Calculated properties

L10 PdCd by LAK (remark: not checked against measurements) -> ballistic conductance per area (across the (001) plane) 0.807 ×10¹⁵ S/m², ballistic conductance per area (across the (100) plane) 0.619 ×10¹⁵ S/m², ballistic conductance per area (across the (110) plane) 0.530 ×10¹⁵ S/m², ballistic conductance per area (across the (101) plane) 0.646 ×10¹⁵ S/m², ballistic conductance per area (across the (111) plane) 0.624 ×10¹⁵ S/m², ballistic conductance per area (mean over all planes) 0.643 ×10¹⁵ S/m²
SnNbS2 (space group P63/mmc), structure optimized with r2SCAN by LAK -> ballistic conductance per area (across the (0001) plane) 0.0974 ×10¹⁵ S/m², ballistic conductance per area (across the (10-10) plane) 0.409 ×10¹⁵ S/m², ballistic conductance per area (across the (11-20) plane) 0.391 ×10¹⁵ S/m², ballistic conductance per area (across the (10-11) plane) 0.407 ×10¹⁵ S/m²
ScRu3C (space group Pm-3m) by r2SCAN (remark: not checked against measurements) -> ballistic conductance per area (across the (001) plane) 0.614 ×10¹⁵ S/m², ballistic conductance per area (across the (110) plane) 0.556 ×10¹⁵ S/m², ballistic conductance per area (across the (111) plane) 0.560 ×10¹⁵ S/m², ballistic conductance per area (mean over all planes) 0.575 ×10¹⁵ S/m²
NiAsSe (space group P213), structure optimized with r2SCAN by HSE06 -> ballistic conductance per area (across the (001) plane) 0.477 ×10¹⁵ S/m², ballistic conductance per area (across the (110) plane) 0.432 ×10¹⁵ S/m², ballistic conductance per area (across the (111) plane) 0.441 ×10¹⁵ S/m²
Li7Pb2 (space group P-3m1), structure optimized with r2SCAN by r2SCAN -> ballistic conductance per area (across the (0001) plane) 0.221 ×10¹⁵ S/m², ballistic conductance per area (across the (10-10) plane) 0.346 ×10¹⁵ S/m², ballistic conductance per area (across the (11-20) plane) 0.342 ×10¹⁵ S/m², ballistic conductance per area (across the (10-11) plane) 0.328 ×10¹⁵ S/m²
Pd3S (space group Cmcm), structure optimized with r2SCAN, axes chosen so that a > c > b by PBEsol -> ballistic conductance per area (across the (001) plane) 0.239 ×10¹⁵ S/m², ballistic conductance per area (across the (100) plane) 0.326 ×10¹⁵ S/m², ballistic conductance per area (across the (010) plane) 0.216 ×10¹⁵ S/m², ballistic conductance per area (across the (110) plane) 0.281 ×10¹⁵ S/m², ballistic conductance per area (across the (101) plane) 0.278 ×10¹⁵ S/m², ballistic conductance per area (across the (011) plane) 0.222 ×10¹⁵ S/m²
LuPd2Si2 (space group I4/mmm), r2SCAN structure by LAK -> ballistic conductance per area (across the (001) plane) 0.837 ×10¹⁵ S/m², ballistic conductance per area (across the (100) plane) 0.584 ×10¹⁵ S/m², ballistic conductance per area (across the (110) plane) 0.557 ×10¹⁵ S/m², ballistic conductance per area (across the (101) plane) 0.637 ×10¹⁵ S/m², ballistic conductance per area (across the (111) plane) 0.580 ×10¹⁵ S/m²
AlB2-type CaGa2, structure optimized with r2SCAN by r2SCAN with spin–orbit coupling (remark: the lattice has imaginary phonons at 295 K in one or more functionals) -> ballistic conductance per area (across the (0001) plane) 0.459 ×10¹⁵ S/m², ballistic conductance per area (across the (10-10) plane) 0.453 ×10¹⁵ S/m², ballistic conductance per area (across the (11-20) plane) 0.456 ×10¹⁵ S/m², ballistic conductance per area (across the (10-11) plane) 0.458 ×10¹⁵ S/m²
β-LuAlB4, r2SCAN-relaxed structure, c < a < b by PBEsol -> ballistic conductance per area (across the (001) plane) 0.495 ×10¹⁵ S/m², ballistic conductance per area (across the (100) plane) 0.267 ×10¹⁵ S/m², ballistic conductance per area (across the (010) plane) 0.222 ×10¹⁵ S/m², ballistic conductance per area (across the (110) plane) 0.267 ×10¹⁵ S/m², ballistic conductance per area (across the (101) plane) 0.462 ×10¹⁵ S/m², ballistic conductance per area (across the (011) plane) 0.470 ×10¹⁵ S/m²
Hf2Pd (space group Fd-3m), structure optimized with r2SCAN by r2SCAN (remark: it has a gap, or nearly one, in some functional, so may be no metal) -> ballistic conductance per area (across the (001) plane) 0.332 ×10¹⁵ S/m², ballistic conductance per area (across the (110) plane) 0.321 ×10¹⁵ S/m², ballistic conductance per area (across the (111) plane) 0.326 ×10¹⁵ S/m²
Y3Os8B6 (space group Fmmm), r2SCAN-relaxed structure, a < b < c by r2SCAN -> ballistic conductance per area (across the (001) plane) 0.473 ×10¹⁵ S/m², ballistic conductance per area (across the (100) plane) 0.491 ×10¹⁵ S/m², ballistic conductance per area (across the (010) plane) 0.438 ×10¹⁵ S/m², ballistic conductance per area (across the (110) plane) 0.482 ×10¹⁵ S/m², ballistic conductance per area (across the (101) plane) 0.491 ×10¹⁵ S/m², ballistic conductance per area (across the (011) plane) 0.467 ×10¹⁵ S/m²
NbNiSi (space group Pnma), at the r2SCAN equilibrium geometry, lattice constants ordered b < a < c by HSE06 -> ballistic conductance per area (across the (111) plane) 0.362 ×10¹⁵ S/m²
LiPt (space group P-6m2) by TASK (remark: not checked against measurements) -> ballistic conductance per area (across the (0001) plane) 0.219 ×10¹⁵ S/m², ballistic conductance per area (across the (10-10) plane) 0.915 ×10¹⁵ S/m², ballistic conductance per area (across the (11-20) plane) 0.961 ×10¹⁵ S/m², ballistic conductance per area (across the (10-11) plane) 0.813 ×10¹⁵ S/m², ballistic conductance per area (mean over all planes) 0.774 ×10¹⁵ S/m²
tetragonal Nb5Ge3, structure optimized with r2SCAN by r2SCAN with spin–orbit coupling -> ballistic conductance per area (across the (001) plane) 0.266 ×10¹⁵ S/m², ballistic conductance per area (across the (100) plane) 0.318 ×10¹⁵ S/m², ballistic conductance per area (across the (110) plane) 0.325 ×10¹⁵ S/m², ballistic conductance per area (across the (101) plane) 0.293 ×10¹⁵ S/m², ballistic conductance per area (across the (111) plane) 0.303 ×10¹⁵ S/m²
Zr2Zn (space group I4/mmm), structure optimized with r2SCAN by r2SCAN with spin–orbit coupling (remark: the lattice has imaginary phonons at 295 K in one or more functionals) -> ballistic conductance per area (across the (001) plane) 0.486 ×10¹⁵ S/m², ballistic conductance per area (across the (100) plane) 0.695 ×10¹⁵ S/m², ballistic conductance per area (across the (110) plane) 0.663 ×10¹⁵ S/m², ballistic conductance per area (across the (101) plane) 0.684 ×10¹⁵ S/m², ballistic conductance per area (across the (111) plane) 0.658 ×10¹⁵ S/m²
Ta5Ni4P4 (space group I4/m), structure optimized with r2SCAN by PBEsol -> ballistic conductance per area (across the (001) plane) 0.345 ×10¹⁵ S/m², ballistic conductance per area (across the (100) plane) 0.305 ×10¹⁵ S/m², ballistic conductance per area (across the (110) plane) 0.306 ×10¹⁵ S/m², ballistic conductance per area (across the (101) plane) 0.340 ×10¹⁵ S/m², ballistic conductance per area (across the (111) plane) 0.335 ×10¹⁵ S/m²
orthorhombic palladium monosilicide by PBEsol (remark: not checked against measurements) -> ballistic conductance per area (across the (001) plane) 0.464 ×10¹⁵ S/m², ballistic conductance per area (across the (100) plane) 0.604 ×10¹⁵ S/m², ballistic conductance per area (across the (010) plane) 0.503 ×10¹⁵ S/m², ballistic conductance per area (across the (110) plane) 0.547 ×10¹⁵ S/m², ballistic conductance per area (across the (101) plane) 0.579 ×10¹⁵ S/m², ballistic conductance per area (across the (011) plane) 0.507 ×10¹⁵ S/m²
Ni2Si (dinickel silicide) (space group Pnma), at the r2SCAN equilibrium geometry, lattice constants ordered b < a < c by LAK -> ballistic conductance per area (across the (111) plane) 0.652 ×10¹⁵ S/m²
Cu7Cd4As (space group Pnnm), r2SCAN-relaxed structure, c < a < b by r2SCAN with spin–orbit coupling -> ballistic conductance per area (across the (111) plane) 0.429 ×10¹⁵ S/m²
Pt7Cu (space group Fm-3m), structure optimized with r2SCAN by r2SCAN with spin–orbit coupling -> ballistic conductance per area (across the (001) plane) 1.26 ×10¹⁵ S/m², ballistic conductance per area (across the (110) plane) 1.28 ×10¹⁵ S/m², ballistic conductance per area (across the (111) plane) 1.21 ×10¹⁵ S/m²
Y5Ge4 (space group Cmce), r2SCAN structure, axes b < c < a by r2SCAN with spin–orbit coupling -> ballistic conductance per area (across the (001) plane) 0.259 ×10¹⁵ S/m², ballistic conductance per area (across the (100) plane) 0.0594 ×10¹⁵ S/m², ballistic conductance per area (across the (010) plane) 0.252 ×10¹⁵ S/m², ballistic conductance per area (across the (110) plane) 0.225 ×10¹⁵ S/m², ballistic conductance per area (across the (101) plane) 0.234 ×10¹⁵ S/m², ballistic conductance per area (across the (011) plane) 0.265 ×10¹⁵ S/m²
YAl2Ge2 (space group P-3m1), r2SCAN structure by HSE06 -> ballistic conductance per area (across the (0001) plane) 0.146 ×10¹⁵ S/m², ballistic conductance per area (across the (10-10) plane) 0.507 ×10¹⁵ S/m², ballistic conductance per area (across the (11-20) plane) 0.512 ×10¹⁵ S/m², ballistic conductance per area (across the (10-11) plane) 0.454 ×10¹⁵ S/m²
Zr2NiP2 (space group P63/mmc), structure optimized with r2SCAN by LAK -> ballistic conductance per area (across the (0001) plane) 0.156 ×10¹⁵ S/m², ballistic conductance per area (across the (10-10) plane) 0.175 ×10¹⁵ S/m², ballistic conductance per area (across the (11-20) plane) 0.171 ×10¹⁵ S/m², ballistic conductance per area (across the (10-11) plane) 0.174 ×10¹⁵ S/m²
Pd3Bi (space group Pmma), r2SCAN structure, axes c < b < a by LAK -> ballistic conductance per area (across the (111) plane) 0.412 ×10¹⁵ S/m²